Simulation summary

Task: estimate the HISS result for CrFe8Ga3 (P1) (far pair).
Answer: mean density of states in a window of roughly ±0.4 eV centred on E_F 0.277 states/eV per atom, spin polarisation near the Fermi level -17.68 %, net spin magnetisation per cell 44.71 μB and maximum local spin moment 2.995 μB

Q: What does HISS give for the (11-20) surface of ZnReF6 (R-3) (10.3 Å film)?
A: The electron affinity χ is 4.0 eV.

Task: estimate the HSE06 result for monoclinic Ag2Au7Cu (Pm, No. 6).
Answer: V/N 17 Å3/atom

Task: estimate the r²SCAN result for Sn substituting for As (site 1 of 3) in Pb2As3O6Br (P21/m) (1 in 12).
Answer: substitution energy E_sub 0.6 eV

Task: estimate the PBEsol+D3 result for a neutral Ba-site vacancy (VBa) (14-fold site) in tetragonal Ba3InSe4Cl (I4/mcm, No. 140) (supercell of 36 atoms) (remark: doubtful: the moment doesn't fit the electron count, so bands are partly filled on this k-mesh).
Answer: net spin magnetisation per cell 1.038 μB and maximum local spin moment 0.077 μB

Task: estimate the r²SCAN result for a (001)-oriented tetragonal rubidium perrhenate surface (I41/a, No. 88) (9.7 Å thick film).
Answer: electron affinity χ 3.1 eV

Task: estimate the MACE-MPA-0+D3(BJ) (machine-learned potential) result for an Al substitutional on As (AlAs) (3-fold site) in α-arsenic telluride (on 1 of 12 sublattice sites).
Answer: substitution energy E_sub -0.5 eV

Task: estimate the MACE-MPA-0 (machine-learned potential) result for W2Mo4NbCrC8 (Cm).
Answer: modulus of rigidity (Hill average) 161.9 GPa, VRH-averaged elastic modulus E 425.5 GPa, highest Gamma-point phonon wavenumber of the calculated cell 634.1 1/cm, E_mix (ref. WMo2CrC4 and WMo2NbC4, both Imm2) 1.766 meV atom⁻¹, isotropic Poisson ratio (VRH) 0.314 and longitudinal wave velocity of the polycrystalline aggregate 7.720 km/s